First-principles data

Formula & System & Method & Remark & ¹⁷O quadrupole coupling constant (C_Q) [MHz] \\
\hline
a-InGaZnO$_{4}$ model prepared by cooling at 270 K/ps & O atom (bonded to 1 Ga and 2 Zn; 3.35 Å from the defect) at an O vacancy (charge +2; the missing O was bonded to 2 In and 1 Ga; nearest metals Ga at 2.1 Å, In at 2.4 Å, In at 2.8 Å, Ga at 3.5 Å and In at 3.8 Å) & HSE06 on r2SCAN geometries & such values missed their lab check; a learned potential made the glass; includes a lasting rearrangement of the glass; the sign means little, as η is near 1 & -5.45 \\